Calculated properties

## TiN(111), with a full layer of O in the places of the next N, and H on one O in three, reaction C5H13O2Si* + H* → C3H8 + C2H6O2Si* at a full inhibitor layer of trimethoxy(propyl)silane (bound by Si(nPr)(OMe)3 + H* → SiC5H13O2* + CH4O; 1.8 per nm²), 1.62 nm² cell
transition-state theory on r2SCAN+rVV10 results
remark: this method missed its lab check on layers' densities and losses; a higher saddle may lie on the way
forward activation energy from the Arrhenius equation at 250 °C: 1.81 eV
base-10 logarithm of the forward frequency factor in s⁻¹ at 250 °C: 13.3
common logarithm of the forward-reaction rate coefficient in s⁻¹ at 250 °C: -4.1
lg(k_rev/s⁻¹), T = 250 °C: 11.7

## bare W(110), reaction C2H5S* → C2H5* + S* at a full inhibitor layer of ethanethiol (bound by EtSH → C2H5S* + ½ H2; 6.1 per nm²), 1.48 nm² cell
transition-state theory on r2SCAN+rVV10 results
remark: this method missed its lab check on layers' densities and losses; other bonds change too
forward activation energy from the Arrhenius equation at 250 °C: 0.45 eV
base-10 logarithm of the forward frequency factor in s⁻¹ at 250 °C: 13.0
common logarithm of the forward-reaction rate coefficient in s⁻¹ at 250 °C: 8.7
log10 of the one-way (forward) rate per site in s⁻¹ at 250 °C, with no reverse reaction: 8.7

## clean (0001) surface of ruthenium, reaction CHO2* → H* + CO2 at a full inhibitor layer of HCOOH (bound by HCOOH → CHO2* + ½ H2; 7.6 per nm²), cell footprint 1.57 nm²
transition-state theory on rev-vdW-DF2//r2SCAN+rVV10 results
remark: r2SCAN+rVV10 missed its lab check on layers' densities and losses; a higher saddle may lie on the way
forward activation energy from the Arrhenius equation at 250 °C: 0.80 eV
common logarithm of the forward-reaction rate coefficient in s⁻¹ at 250 °C: 5.5
lg(k_rev/s⁻¹), T = 250 °C: 12.6

## amorphous Ta₂O₅ film surface with an areal OH density of 4.7/nm², reaction C4H9S* → C4H8 + S* + H* at a full inhibitor layer of butanethiol (bound by BuSH + OH* → C4H9S* + H2O; 3.1 per nm²), cell footprint 1.27 nm²
transition-state theory on rev-vdW-DF2//r2SCAN+rVV10 results
remark: r2SCAN+rVV10 missed its lab check on layers' densities and losses; one patch of a glass that a learned potential made; the slab has a lower form
forward activation energy from the Arrhenius equation at 250 °C: 1.68 eV
common logarithm of the forward-reaction rate coefficient in s⁻¹ at 250 °C: -3.1
lg(k_rev/s⁻¹), T = 250 °C: 8.6
Arrhenius-form activation energy for release of the gaseous product from the surface at 250 °C: 0.39 eV
log10 k_des (k_des in s⁻¹) for the gaseous product at 250 °C: 12.6

## amorphous SiO2 with 4.1 OH per nm², reaction C11H19O2* + H* → Hthd at a full inhibitor layer of 2,2,6,6-tetramethyl-3,5-heptanedione (enol) (bound by Hthd + OH* → C11H19O2* + H2O; 1.4 per nm²), 1.45 nm² cell
transition-state theory on rev-vdW-DF2//r2SCAN+rVV10 results
remark: r2SCAN+rVV10 missed its lab check on layers' densities and losses; one patch of a glass that a learned potential made; the reference surface relaxed to a lower form; the slab has a lower form
forward activation energy from the Arrhenius equation at 250 °C: 2.18 eV
common logarithm of the forward-reaction rate coefficient in s⁻¹ at 250 °C: -7.8
lg(k_rev/s⁻¹), T = 250 °C: 10.4
Arrhenius-form activation energy for release of the gaseous product from the surface at 250 °C: 0.93 eV
log10 k_des (k_des in s⁻¹) for the gaseous product at 250 °C: 8.5

## amorphous Al2O3 with 7.2 OH per nm², reaction C6H5O* + H* → phenol at a full inhibitor layer of phenol (bound by phenol + OH* → C6H5O* + H2O; 3.6 per nm²), 1.11 nm² cell
transition-state theory on optB88-vdW//r2SCAN+rVV10 results
remark: r2SCAN+rVV10 missed its lab check on layers' densities and losses; one patch of a glass that a learned potential made; the slab has a lower form
forward activation energy from the Arrhenius equation at 250 °C: 0.39 eV
common logarithm of the forward-reaction rate coefficient in s⁻¹ at 250 °C: 8.8
lg(k_rev/s⁻¹), T = 250 °C: 10.4
Arrhenius-form activation energy for release of the gaseous product from the surface at 250 °C: 0.90 eV
log10 k_des (k_des in s⁻¹) for the gaseous product at 250 °C: 8.9

## amorphous HfO₂ film surface with an areal OH density of 6.7/nm², reaction C6H12BO3* + H* → C6H13BO3 at a full inhibitor layer of pinacolborane (bound by HBpin + H* → BC6H12O2* + H2; 3.3 per nm²), cell footprint 1.19 nm²
transition-state theory on optB88-vdW//r2SCAN+rVV10 results
remark: r2SCAN+rVV10 missed its lab check on layers' densities and losses; one patch of a glass that a learned potential made
forward activation energy from the Arrhenius equation at 250 °C: 1.14 eV
common logarithm of the forward-reaction rate coefficient in s⁻¹ at 250 °C: 1.9
lg(k_rev/s⁻¹), T = 250 °C: 9.5
Arrhenius-form activation energy for release of the gaseous product from the surface at 250 °C: 1.52 eV
log10 k_des (k_des in s⁻¹) for the gaseous product at 250 °C: 4.0

## a-Si₃N₄ surface bearing 4.3 NH₂ groups and 4.3 NH groups per nm², reaction C5H7O2* + H* → Hacac at a full inhibitor layer of acetylacetone (enol) (bound by Hacac + NH2* → C5H7O2* + NH3; 3.4 per nm²), cell footprint 1.16 nm²
transition-state theory on rev-vdW-DF2//r2SCAN+rVV10 results
remark: r2SCAN+rVV10 missed its lab check on layers' densities and losses; a higher saddle may lie on the way; from a constrained structure, not a true saddle; its edge-sharing tetrahedra may be unusually reactive; one patch of a glass that a learned potential made; the slab has a lower form; with estimated vibrations
forward activation energy from the Arrhenius equation at 250 °C: 3.71 eV
common logarithm of the forward-reaction rate coefficient in s⁻¹ at 250 °C: -22.3

## hydroxylated monoclinic ZrO₂ (1̄11) surface with a bridging OH density of 4.5 nm⁻², reaction C4H9S* + H* → BuSH at a full inhibitor layer of butanethiol (bound by BuSH + OH* → C4H9S* + H2O; 3.0 per nm²), cell footprint 1.33 nm²
transition-state theory on ωB97M-V//r2SCAN+rVV10 results
remark: r2SCAN+rVV10 missed its lab check on layers' densities and losses
forward activation energy from the Arrhenius equation at 250 °C: 0.98 eV
common logarithm of the forward-reaction rate coefficient in s⁻¹ at 250 °C: 3.7
lg(k_rev/s⁻¹), T = 250 °C: 12.0
Arrhenius-form activation energy for release of the gaseous product from the surface at 250 °C: 1.04 eV
log10 k_des (k_des in s⁻¹) for the gaseous product at 250 °C: 7.8